| Compound | Symmetry | System | Functional | Remark | Result |
|---|---|---|---|---|---|
| V2MoAu | P4/mmm | - | HISS | - | average DOS within approximately ±0.2 eV of the Fermi level 0.764 states/eV per atom; average band velocity magnitude at EF 3.716 10⁵ m/s |
| ZnSnBi2 | I-42d | - | DFT (r2SCAN) | - | average DOS within approximately ±0.2 eV of the Fermi level 0.056 states/eV per atom |
| Fe9Ge(010) surface | C2/m | 7.9 Å film | hybrid DFT (HSE06) | - | average DOS within approximately ±0.2 eV of the Fermi level 0.343 states/eV per atom; spin polarisation near the Fermi level -39.71 %; largest atomic spin magnetic moment 3.174 Bohr magnetons |
| La3Au2Si4 | C2/m | - | v2-sregTM | - | average DOS within approximately ±0.2 eV of the Fermi level 0.500 states/eV per atom |
| CaPtGeSi2 | I4mm | - | DFT-PBEsol | - | average DOS within approximately ±0.2 eV of the Fermi level 0.268 states/eV per atom; G_VRH 39.80 GPa; Young's modulus (Voigt–Reuss–Hill average) 106.0 GPa; elastic stiffness c11 146.7 GPa; elastic stiffness c12 73.19 GPa; elastic stiffness c13 83.06 GPa |
| Hf4TiC2N3 | Immm | - | TM | - | average DOS within approximately ±0.2 eV of the Fermi level 0.317 states/eV per atom |
| TiMo6(100) surface | Fmmm | 6.3 Å film | DFT (r2SCAN) | doubtful | average DOS within approximately ±0.2 eV of the Fermi level 1.105 states/eV per atom |
| Ti2InGa(110) surface | P4/mmm | 6.1 Å film | DFT (r2SCAN) | - | average DOS within approximately ±0.2 eV of the Fermi level 1.154 states/eV per atom |